| crystal | symmetry | functional | result |
|---|---|---|---|
| Pd6GaSb | P4/mmm | DFT (r2SCAN) | absorptive part of the interband relative permittivity at 0.5 eV 39; absorptive part of the interband relative permittivity at 0.75 eV 43; absorptive part of the interband relative permittivity at 1 eV 47; absorptive part of the interband relative permittivity at 1.25 eV 53; absorptive part of the interband relative permittivity at 1.5 eV 46; absorptive part of the interband relative permittivity at 2 eV 36 |
| Ca₂YMgS₄ | P2/m | DFT (r2SCAN) | absorptive part of the interband relative permittivity at 0.5 eV 0.38; absorptive part of the interband relative permittivity at 0.75 eV 0.13; absorptive part of the interband relative permittivity at 1 eV 0.25; absorptive part of the interband relative permittivity at 1.25 eV 0.71; absorptive part of the interband relative permittivity at 1.5 eV 1.4; absorptive part of the interband relative permittivity at 2 eV 0.63 |
| SrAgAl2 | Cmcm | DFT (r2SCAN) | absorptive part of the interband relative permittivity at 3 eV 13; absorptive part of the interband relative permittivity at 5 eV 3.7 |
| Au₃Zn₄ | R3̄m | DFT (r2SCAN) | absorptive part of the interband relative permittivity at 0.5 eV 68; absorptive part of the interband relative permittivity at 0.75 eV 70; absorptive part of the interband relative permittivity at 1 eV 49; absorptive part of the interband relative permittivity at 1.25 eV 38; absorptive part of the interband relative permittivity at 1.5 eV 24; absorptive part of the interband relative permittivity at 2 eV 10 |
| TaNb₃W₄ | Pmmm | DFT (r2SCAN) | absorptive part of the interband relative permittivity at 3 eV 19; absorptive part of the interband relative permittivity at 5 eV 24 |
| YPt3 | P63/mmc | DFT (r2SCAN) | absorptive part of the interband relative permittivity at 3 eV 22; absorptive part of the interband relative permittivity at 5 eV 8.7 |
| YRh₂Sn | P6₃/mmc | DFT (r2SCAN) | absorptive part of the interband relative permittivity at 0.5 eV 86; absorptive part of the interband relative permittivity at 0.75 eV 40; absorptive part of the interband relative permittivity at 1 eV 29; absorptive part of the interband relative permittivity at 1.25 eV 29; absorptive part of the interband relative permittivity at 1.5 eV 26; absorptive part of the interband relative permittivity at 2 eV 16 |
| Pd6TeSe | Amm2 | DFT (r2SCAN) | absorptive part of the interband relative permittivity at 0.5 eV 82; absorptive part of the interband relative permittivity at 0.75 eV 46; absorptive part of the interband relative permittivity at 1 eV 34; absorptive part of the interband relative permittivity at 1.25 eV 25; absorptive part of the interband relative permittivity at 1.5 eV 22; absorptive part of the interband relative permittivity at 2 eV 16 |